[r2SCAN meta-GGA] rhombohedral Cu8Ag2TaY (#160), -1% biaxial strain in the (0001) plane: density of states within about 0.4 eV of the Fermi level = 0.405 states/eV per atom, energy relative to the unstrained cell = 2.618 meV/atom, mean in-plane stress, positive in tension = -2.800 GPa
[DFT (PBE)] orthorhombic SnSi3 (#51): volume = 24 Å³/atom